1. Mg4NiRh (Cmmm), -3% biaxial strain in the (010) plane: DFT-PBEsol electronic DOS in a window of about ±0.2 eV centered on the Fermi energy 0.391 states/eV per atom
2. PtCuCaSi$_{2}$ (No. 119): DFT-r2SCAN ΔE$_{f}$ -0.71 eV/atom
3. MnPt5 (Cmmm), +1% biaxial strain in the (010) plane: PET-OMat-S (machine-learned potential) volume per atom 15.4 A^3/atom
4. Ti5MoC3N3 (P3m1): DFT-PBEsol C$_{33}$ 535.9 GPa, C$_{44}$ 211.7 GPa, Poisson's ratio (Voigt–Reuss–Hill average) 0.224, v$_{L}$ (polycrystal) 9.735 km s⁻¹, transverse wave speed c$_{T}$ in a polycrystalline solid 5.808 km s⁻¹, θ$_{D}$ from elastic constants 898.8 K
5. SrCuFeB2 (I-4m2): DFT (LDA) electronic DOS in a window of about ±0.2 eV centered on the Fermi energy 0.659 states/eV per atom, maximum atom-resolved spin moment 0.000 Bohr magnetons
6. NiSnSeS2 (C2/m): PBEsol+DMFT largest paramagnetic-state d-shell local moment at long times 0.023 Bohr magnetons, maximum instantaneous local moment of a d shell 0.952 Bohr magnetons
7. CsKS (R-3m): DFT-PBEsol (remark: doubtful) harmonic average of the effective mass of holes over crystal directions 3.015 m_e
8. Co$_{4}$MoTi$_{5}$ (No. 123), biaxially strained by +1.5% in the (110) plane: DFT (LDA) electronic DOS in a window of about ±0.2 eV centered on the Fermi energy 1.073 states/eV per atom
9. ScAg$_{2}$F$_{5}$ (No. 71), under 6 GPa: DFT-PBEsol static relative permittivity 9.4
10. GaCd$_{3}$Au$_{4}$Mg$_{4}$ (No. 215): rev-vdW-DF2 (remark: doubtful: it includes the strain energy of another functional's geometry) ΔE$_{f}$ -0.34 eV/atom
11. In3Al2GaN6 (C2/m): HISS theoretical energy band gap 3.38 eV
12. Al$_{2}$Rh$_{3}$La (No. 191), in the LaAg$_{3}$Al$_{2}$ lattice: DFT-HSE06 theoretical energy band gap 0.00 eV